TiMn2GaC2 in No. 194 by DFT (r2SCAN) => bulk modulus K 166 GPa
Ba3P2Se8 in No. 164 by r2SCAN+rVV10 => bulk modulus K 35 GPa
Bi(HSeO3)(SeO3) in No. 36 by r2SCAN+rVV10 => bulk modulus K 14 GPa
Ca3Zn4Ga4 in No. 71 by DFT (r2SCAN) => bulk modulus K 53 GPa
Zr6CoSn2 in No. 189 by DFT (r2SCAN) => bulk modulus K 116 GPa
BaSr2RuO6 in No. 14 by DFT (r2SCAN) => bulk modulus K 96 GPa
Cs3PtH5 in P4/mbm by DFT (r2SCAN) => bulk modulus K 14 GPa
BaCuSnSb in No. 63 by r2SCAN+rVV10 => bulk modulus K 54 GPa
La3Ru2Ge4 in No. 12 by DFT (r2SCAN) => bulk modulus K 90 GPa
Nb2FeSi3 in P63/mmc by DFT (r2SCAN) => bulk modulus K 230 GPa
SrZn2WN4 in No. 121 by DFT (r2SCAN) => bulk modulus K 118 GPa
Tl2CeF6 in Immm by DFT (r2SCAN) => bulk modulus K 43 GPa
SrRhPdP2 in No. 119 by DFT (r2SCAN) => bulk modulus K 119 GPa
La3Ni2Zn2Si4 in No. 71 by DFT (r2SCAN) => bulk modulus K 96 GPa
Mg2Al3TiS8 in No. 166 by DFT (r2SCAN) => bulk modulus K 86 GPa
double perovskite La2MgPtO6 by DFT (r2SCAN) => bulk modulus K 158 GPa